We ran SG4 on Cd substituting for Hg in Ca2HgSn in Fm-3m (1 in 8) and found that its substitutional energy is 0.5 eV.
We ran PBEsol+DMFT on the (10-10) surface of CrPdP in P-62m (5.5 Å film) and found that its maximum long-time d-shell magnetic moment in the paramagnetic phase is 4.109 μB and its largest instantaneous d-shell magnetic moment is 4.228 μB.
When a neutral Mo antisite on the W site in NbW2Mo5 in I4/mmm, tetragonal (32 atoms per supercell) is calculated with HSE06, the density of electronic states g(E) within roughly 0.4 eV on either side of the Fermi level is 0.389 states/eV per atom.
We ran HISS on a (001) slab of KGaH2 in Cmcm, orthorhombic (slab thickness = 4.5 Å) and found that its calculated minimum direct energy gap is 2.150 eV.
We ran PBEsol on a (010) slab of SnGe3Se3Te in Cm, monoclinic (slab thickness = 4.1 Å) and found that its surface energy σ is 0.3 J m-2.
When Cl substituting for S in Mg4STe3 in Pmn21 (1 in 4) is calculated with MS1 (remark: doubtful: it includes the strain energy of another functional's geometry), the substitutional energy is 2.2 eV.
We ran r2SCAN on MnWB4 in P2_1/m, monoclinic and found that its magnetization M is 0.4 μB per atom.
When a neutral vacancy on the Ge sublattice (site 1 of 5) in Sn2Ge5Se2Te5 in Cm, monoclinic (42 atoms per supercell) is calculated with CAM-B3LYP+SOC (remark: doubtful: the k-mesh, or the interpolation on it, may be too coarse), the calculated largest spacing between adjacent energy levels near the Fermi level is 1.452 eV and the calculated HOMO-LUMO energy gap ΔEHL is 0.532 eV.